First-principles data

| Formula | Symmetry | System | Functional | Energy above the competing phase assemblage in the local-density approximation [meV atom⁻¹] |
|---|---|---|---|---|
| Fe5Co4Al | No. 123 | compare: mixture | LDA against the same mixture relaxed again | 55 |